| Compound | Case | Theory | Remark | Result |
|---|---|---|---|---|
| a-SiO2 (4.1 OH/nm²) | reaction O-H* + Mo(MeCp)(CO)2(NO) → O-Mo(CO)2(NO)* + MeCpH (Mo(MeCp)(CO)2(NO) = dicarbonyl(methylcyclopentadienyl)(nitrosyl)molybdenum), supercell area 1.45 nm², p_gas = 10 Pa | transition-state theory on HSE06-D3(BJ)//r2SCAN+rVV10 | not checked against measurements; one patch of a glass that a learned potential made; the slab has a lower form | Arrhenius activation energy for product desorption into the gas phase at 250 °C 0.82 eV; log10[k_des(product) (s⁻¹)] at 250 °C 9.7 |
| a-InGaZnO4 (6.9 OH/nm²) | reaction [C4H9S]* + MoO2Cl2 → Cl* + [C4H9S]MoO2Cl at a full inhibitor layer of butanethiol (bound by BuSH + OH* → C4H9S* + H2O; 5.2 per nm²), supercell area 1.16 nm², p_gas = 10 Pa | transition-state theory on HSE06-D3(BJ)//r2SCAN+rVV10 | not checked against measurements; one patch of a glass that a learned potential made; the slab has a lower form; with estimated vibrations | Arrhenius activation energy for product desorption into the gas phase at 400 °C 0.84 eV; log10[k_des(product) (s⁻¹)] at 400 °C 12.3 |
| a-HfO2 (6.7 OH/nm²) | reaction OH* + Hthd → thd* + H2O (Hthd = 2,2,6,6-tetramethyl-3,5-heptanedione (enol)), supercell area 2.39 nm², p_gas = 10 Pa | transition-state theory on r2SCAN+rVV10 | not checked against measurements; one patch of a glass that a learned potential made; other bonds change too; with estimated vibrations | Arrhenius activation energy for product desorption into the gas phase at 250 °C 0.82 eV; lg(A/s⁻¹), desorption of the gaseous product, T = 250 °C 15.7; log10[k_des(product) (s⁻¹)] at 250 °C 7.8 |
| amorphous Al2O3 with 7.2 OH per nm² | reaction C6H6O3P* + H* → C6H6 + HO3P* at a full inhibitor layer of phenylphosphonic acid (bound by PhPO3H2 + OH* → PC6H6O3* + H2O; 3.6 per nm²), 1.11 nm² cell | transition-state theory on HSE06-D3(BJ)//r2SCAN+rVV10 | r2SCAN+rVV10 missed its lab check on layers' densities and losses; one patch of a glass that a learned potential made; the slab has a lower form | Arrhenius activation energy for product desorption into the gas phase at 250 °C 0.49 eV; log10[k_des(product) (s⁻¹)] at 250 °C 10.2 |
| a-Ta2O5 (4.7 OH/nm²) | reaction C5H7O2* + H2O → Hacac + OH* at a full inhibitor layer of acetylacetone (enol) (bound by Hacac + OH* → C5H7O2* + H2O; 3.1 per nm²), supercell area 1.27 nm², p_gas = 10 Pa | transition-state theory on r2SCAN+rVV10 | this method missed its lab check on layers' densities and losses; one patch of a glass that a learned potential made; the slab has a lower form; with estimated vibrations | Arrhenius activation energy for product desorption into the gas phase at 250 °C 1.40 eV; lg(A/s⁻¹), desorption of the gaseous product, T = 250 °C 19.6; log10[k_des(product) (s⁻¹)] at 250 °C 6.2 |
| a-TiO2 (4.1 OH/nm²) | reaction Ru(tmm)(CO)3 → Ru(tmm)(CO)2* + CO (Ru(tmm)(CO)3 = tricarbonyl(trimethylenemethane)ruthenium) at a full inhibitor layer of pyridine (bound by pyridine + H* → C5H6N*; 1.4 per nm²), supercell area 1.46 nm², p_gas = 10 Pa | transition-state theory on optB88-vdW//r2SCAN+rVV10 | not checked against measurements; one patch of a glass that a learned potential made; the reference layer relaxed to a lower form; the separated products may be too high; with estimated vibrations | Arrhenius activation energy for product desorption into the gas phase at 250 °C 0.26 eV; log10[k_des(product) (s⁻¹)] at 250 °C 11.8 |
| bare copper(111) | reaction [C4H9O3P]H* + Hf(OtBu)4 → [C4H9O3P]Hf(OtBu)3* + tBuOH (Hf(OtBu)4 = tetrakis(tert-butoxo)hafnium) at a full inhibitor layer of butylphosphonic acid (bound by BuPO3H2 → PC4H10O3* + ½ H2; 5.4 per nm²), less one molecule per cell,, supercell area 1.48 nm², p_gas = 10 Pa | transition-state theory on optB88-vdW//r2SCAN+rVV10 | not checked against measurements; a chelated product may be lower; a product has no bond to the surface, and might desorb; the reference layer relaxed to a lower form; the separated products may be too high; with estimated vibrations | Arrhenius activation energy for product desorption into the gas phase at 250 °C 0.65 eV; log10[k_des(product) (s⁻¹)] at 250 °C 7.2 |
| native oxide of tungsten, modeled as amorphous WO3 with 4.1 OH per nm² | reaction O-H* + MoO2Cl2 → O-MoO2Cl* + HCl at a full inhibitor layer of bis(dimethylamino)dimethylsilane (bound by SiMe2(NMe2)2 + 2 H* → SiC4H13N* + C2H7N; 2.0 per nm²), less one molecule per cell,, supercell area 1.46 nm², p_gas = 10 Pa | transition-state theory on rev-vdW-DF2//r2SCAN+rVV10 | not checked against measurements; one patch of a glass that a learned potential made; with estimated vibrations | Arrhenius activation energy for product desorption into the gas phase at 400 °C 0.46 eV; log10[k_des(product) (s⁻¹)] at 400 °C 12.3 |
| TiN(111), with a full layer of NH in the places of the next N | reaction N-H* + SiMe3(NMe2) → N-SiMe3* + HNMe2 (SiMe3(NMe2) = (dimethylamino)trimethylsilane), 0.93 nm² cell, gas at 10 Pa | transition-state theory on optB88-vdW//r2SCAN+rVV10 | not checked against measurements | Arrhenius activation energy for product desorption into the gas phase at 250 °C 0.43 eV; log10[k_des(product) (s⁻¹)] at 250 °C 11.7 |
| amorphous Si3N4 with 4.3 NH2 and 4.3 NH per nm², carrying the product of Ru(tmm)(CO)3 → Ru(tmm)(CO)2* + CO | reaction Ru(tmm)(CO)2* + H2 → Ru(tmm)(CO)2(H2) (which leaves the surface), supercell area 1.16 nm², p_gas = 10 Pa | transition-state theory on HSE06-D3(BJ)//r2SCAN+rVV10 | not checked against measurements; its edge-sharing tetrahedra may be unusually reactive; one patch of a glass that a learned potential made; the slab has a lower form | Arrhenius activation energy for product desorption into the gas phase at 250 °C 0.72 eV; log10[k_des(product) (s⁻¹)] at 250 °C 10.8 |
| hydroxylated monoclinic ZrO2(-111), with 4.5 bridging OH per nm² | reaction O-H* + MoCl5 → O-MoCl4* + HCl, 1.33 nm² cell, gas at 10 Pa | transition-state theory on r2SCAN+rVV10 | not checked against measurements; with estimated vibrations | Arrhenius activation energy for product desorption into the gas phase at 250 °C 0.51 eV; lg(A/s⁻¹), desorption of the gaseous product, T = 250 °C 15.7; log10[k_des(product) (s⁻¹)] at 250 °C 10.8 |
| Cu2O(100) with 5.6 bridging OH per nm² (a model of copper's native oxide) | reaction O-H* + MoCl5 → O-MoCl4* + HCl, 1.43 nm² cell, gas at 10 Pa | transition-state theory on HSE06-D3(BJ)//r2SCAN+rVV10 | not checked against measurements; its electronic state is in doubt | Arrhenius activation energy for product desorption into the gas phase at 250 °C 0.37 eV; log10[k_des(product) (s⁻¹)] at 250 °C 12.1 |
| 4H-SiC(0001), with one OH on each top Si atom | reaction O-H* + MoO2Cl2 → O-MoO2Cl* + HCl, 0.98 nm² cell, gas at 10 Pa | transition-state theory on ωB97M-V//r2SCAN+rVV10 | not checked against measurements; on the hexagonally stacked one of this polytype's two terraces | Arrhenius activation energy for product desorption into the gas phase at 250 °C 0.26 eV; log10[k_des(product) (s⁻¹)] at 250 °C 11.9 |